First-principles data

Q: What does HSE06 give for an Al atom occupying a Pb lattice site (AlPb) (next to 2 Se and 4 Te) in Pb₃CdSeTe₃ in Amm2 (1 out of 12)?
A: The calculated widest gap near the Fermi level is 0.397 eV and the calculated gap between filled and empty levels is 0.000 eV.

Task: estimate the PBEsol result for CdZnGe2O6 in C2/c.
Answer: lowest optical phonon at the zone centre (negative if imaginary) 63.41 cm⁻¹, mean electronic relative permittivity 3.824 and long-wavelength refractive index (mean over directions) 1.956